First-principles data

Task: estimate the HSE result for Ge₃TcS₈F₄₈ (C2/m, no. 12).
Answer: calculated energy gap 4.30 eV

Task: estimate the DD-r2SCANH with spin-orbit coupling result for InCdSbTe (R3m, no. 160).
Answer: calculated energy gap 0.67 eV

Task: estimate the HSE result for IrY₂Ge₂ (C2/m, no. 12).
Answer: calculated energy gap 0.00 eV

Task: estimate the HSEsol result for SrMg7Cd24Te32 (Fmm2).
Answer: calculated energy gap 1.81 eV

Task: estimate the r²SCAN result for La₅C₂Cl₉ (P-1, no. 2).
Answer: calculated energy gap 1.85 eV

Task: estimate the r2SCAN+rVV10 result for cubic NbSrO₃.
Answer: calculated energy gap 0.00 eV

Q: What does HSE give for BiBa₂SbO₆ (R-3, no. 148)?
A: The calculated energy gap is 2.88 eV.

Task: estimate the HSE result for TaGa₁₁La₆O₂₈ (C2, no. 5).
Answer: calculated energy gap 5.37 eV

Q: What does r2SCAN+U give for Cd₁₅MgCu₃₂O₆₄ (I-4, no. 82)?
A: The calculated energy gap is 0.61 eV.

Q: What does r²SCAN give for ordered Hf₀.₅Ti₂.₅C₂ (C2/m, no. 12)?
A: The calculated energy gap is 0.00 eV.

Task: estimate the r²SCAN result for MoScO₂ (P2₁/m, no. 11) (spin polarization neglected).
Answer: calculated energy gap 0.00 eV

Task: estimate the HSE06 with spin-orbit coupling result for SnMg₂SiP₄ (I-4, no. 82).
Answer: calculated energy gap 2.33 eV

Task: estimate the r²SCAN result for Ga₄RuCo₃ (Pmmm, no. 47).
Answer: calculated energy gap 0.00 eV

Q: What does r2SCANh give for ordered Mg₀.₂₅Zn₀.₇₅Se (I-42m, no. 121)?
A: The calculated energy gap is 2.78 eV.

Q: What does G0W0 with spin-orbit coupling give for Cd5Se4S (R3m)?
A: The calculated energy gap is 1.61 eV.

Q: What does PBE0 give for LiYSe₂O₈ (I-4, no. 82)?
A: The calculated energy gap is 6.63 eV.